Simulation summary

With rev-vdW-DF2, we obtain for the band of the O-H stretch of OH bonded to Si (one mode per cell) at the reacting site after the step O-SiMe3* + SiCl4 → O-SiCl3* + SiMe3Cl (earlier: SiMe3(NMe2) binds at O-H and loses NMe2 as HNMe2) on α-cristobalite SiO2(101) with 4.9 single silanols per nm² (1.6 nm² cell) (remark: such values missed their lab check in r2SCAN+rVV10; the product may have lower forms) a band position (harmonic approximation) of 3712 cm^-1.